DFT results

With N12, we obtain for Zr2Au2AlGa (P-4m2) a bulk modulus B of 124 GPa.
With SCAN+rVV10, we obtain for the (001) surface of AlGa2InS6 (C2/c, No. 15) (9.3-Å-thick slab) an E_vac − E_VBM of 6.8 eV.
With MACE-MPA-0 (machine-learned potential), we obtain for PdPt2Zn3Zr3 (P-62m, No. 189) a lowest ω_opt(Γ) (< 0 if imaginary) of 79.34 cm^-1.
Calculations on a neutral S vacancy (5-fold site) in Ge6S3SeTe2 (P1) (24-atom cell, from the pure elements) with WC (remark: doubtful: it includes the strain energy of another functional's geometry) yield a formation enthalpy of 2.5 eV.
With r2SCAN, we obtain for the (001) surface of AlO6Ta2 (P42/mnm, No. 136) (17.9-Å-thick slab) an E_vac − E_VBM of 5.1 eV.
Calculations on Ag_{Cu} in AuCuGa2O4 (P-6m2, No. 187) (1/4 substitution) with r2SCAN yield a computed largest eigenvalue gap in the neighborhood of the Fermi level of 0.543 eV and a computed energy of the lowest unoccupied state relative to the highest occupied state of 0.543 eV.
Calculations on Mo3Ta3W2 (Immm, No. 71) with HSEsol yield a computed bandgap of 0.0 eV.
Calculations on Sb_{Sn} in GeSi4Sn (I-4m2, No. 119) (1/5 substitution) with LDA (remark: doubtful: it includes the strain energy of another functional's geometry) yield a substitutional energy of 0.5 eV.
With MACE-MPA-0 (machine-learned potential), we obtain for Bi_{Hg} in HgMg3Se4 (Pmn21, No. 31) (1/4 substitution) a substitutional energy of 0.6 eV.
Calculations on a neutral Sc-on-Ga antisite (site 1 of 4) in ScGa4AlN6 (P3m1) (36-atom cell, from the pure elements) with WC (remark: doubtful: it includes the strain energy of another functional's geometry) yield a formation enthalpy of -2.2 eV.
Calculations on a neutral Li interstitial in Ni4ZnO8 (R-3m) (26-atom cell) with PBEsol+DMFT (remark: not the ground state) yield a maximum dynamically screened moment of a d shell in the paramagnetic state of 1.803 μ_B and a maximum instantaneous local moment of a d shell of 1.862 μ_B.
Calculations on Sb_{i}^× in In4PSb3 (R3m, No. 160) (32 atoms per supercell, pure elements as reference) with PET-OMAD-S (machine-learned potential) (remark: doubtful: a label or description may not fit the structure that was computed) yield a formation enthalpy of 1.7 eV.
Calculations on Vac_{Cu}^× (next to 8 Al and 3 Cu) in Al9Cu4Ni2 (P-3m1, No. 164) (supercell of 45 atoms) with HSE06 yield a N(E) within ~0.4 eV of E_F of 0.183 states/eV per atom.
With r2SCAN+SOC, we obtain for Si_{Ga} (site 5 of 7) in As3Ga7Sb4 (Cm, No. 8) (1/21 substitution) (remark: doubtful: it includes the strain energy of another functional's geometry) a substitutional energy of 1.3 eV.
With PBEsol, we obtain for Pt2Au3Ag2 (C2/m) a heat of formation of 0.0 eV/atom.
With PBEsol, we obtain for the (100) surface of Mo2N3Ti2 (I4/mmm, No. 139) (4.2-Å-thick slab) a computed bandgap of 0.0 eV.
With BEEF-vdW, we obtain for the (110) surface of Co4Fe (I4/m, No. 87) (13.2-Å-thick slab) a net magnetic moment μ of 1.9 μB per atom.
With r2SCAN, we obtain for the (001) surface of Mn2Pd3Au6 (C2/m) (9.8 Å film) a work function Φ of 4.9 eV.
With HSE06+D3, we obtain for a nanosheet of InSbSe (Cm, No. 8) (1-layer) (remark: doubtful) an E_vac − E_CBM of 3.6 eV.
Calculations on the (010) surface of La2ZnSi (P21/m) (8.2 Å film) with HSE06 yield a computed bandgap of 0.0 eV.
Calculations on Au_{Cu} (site 4 of 4) in Cu7Pt4Rh (P-3m1, No. 164) (3.57% Au doping) with LDA yield a N(E) within ~0.4 eV of E_F of 0.555 states/eV per atom.
Calculations on a thin (001)-oriented layer of Cu3Sn (thickness ~10 Å, Al replacing the outermost Sn atoms) with r2SCAN yield a computed bandgap of 0.0 eV.
Calculations on the (110) surface of MgNb2Rh3 (P4/mmm, No. 123) (8.3-Å-thick slab) with PET-OMAD-S (machine-learned potential) yield a surface energy σ of 2.1 J m-2.
With r2SCAN, we obtain for Ag_{Y} in ThSi2-type Si2Y (I41/amd, No. 141) (1/18 substitution) a N(E) within ~0.4 eV of E_F of 0.414 states/eV per atom.